compound & symmetry & case & functional & remark & electron band mass [m_e] & measured \\
\hline
AlAsGaSb & P3m1 & +2% (0001) biaxial strain, out-of-plane dimension fixed & SCAN & - & 0.18 & - \\
HgNa₂O₂ & I4/mmm & (001)-plane biaxial strain: +1.6% & PW91 & - & 0.56 & - \\
Ge₃Se₄Sn & - & two-dimensional (2D) nanosheet, strained -1.6% along both in-plane axes & PBE+SOC & - & 0.16 & - \\
Cd₄SeTe₃ & Cm & - & PW91 & - & 0.05 & - \\
InAl3O6 & R-3 & - & DFT-PBEsol & - & 0.36 & - \\
CrSi₂ & P6₄22 & ε = +2.4% along [0001], all other strain components zero & DFT-PBEsol & - & 0.79 & unstrained CrSi2 (C40, P6222): electron mass = 12 m_e (density-of-states) \\
KNaNbO₆Ta & Pmmm & (100)-plane biaxial strain: -2.4% & DFT-PBEsol & - & 0.38 & - \\
CdO₆Sn₂Zn & R3 & - & DFT-PBE & - & 0.16 & - \\
GeO₈Sn₃ & Cmmm & ε = +2% along [010], all other strain components zero & DFT-PBEsol & - & 0.17 & - \\
Ga2AlN3 & Imm2 & - & DFT (LDA) & - & 0.22 & - \\
C₆Si₅Sn & P31m & - & GFN1-xTB (tight binding) & - & 0.61 & - \\
GaAlPAs & R3m & - & DFT-r2SCAN & doubtful & 0.14 & - \\
Sc2O2Te & I4/mmm & - & DFT-r2SCAN & - & 1.52 & - \\
W3MoSe6Te2 & P3m1 & +1.5% biaxial strain in the (0001) plane, other dimensions held & GLLB-SC & - & 0.67 & - \\
Al₄BGaN₆ & Cm & at 3 GPa & DFT-PBE & - & 0.36 & - \\
Ga₃S₂Se & C2/m & (010)-plane biaxial strain: -0.8% & r2SCAN+rVV10 & - & 0.34 & - \\
Al₃InN₄ & I4/mmm & -1.2% [001] uniaxial strain & DFT (LDA) & - & 0.35 & - \\
F₃Y & Pm-3m & - & DFT-PBE & - & 0.66 & - \\
In3GaAl2N6 & Cm & +2% biaxial strain in the (100) plane, other dimensions held & DFT-PBE & - & 0.10 & - \\
H12CuSnN2O6 & P-1 & +3% biaxial strain in the (100) plane & PBEsol+D3 & - & 3.43 & - \\
tetragonal MgO₆Sr₂W & - & - & revPBE+SOC & doubtful & 1.36 & - \\
Mg₂O₅Zn₃ & Imm2 & +1% (010) biaxial strain, out-of-plane dimension fixed & DFT-PBEsol & - & 0.23 & - \\
GeHfO₄ & P-4m2 & - & DFT-PBE & - & 0.24 & - \\
ScB5N6 & Amm2 & - & r2SCAN+rVV10 & doubtful & 0.73 & - \\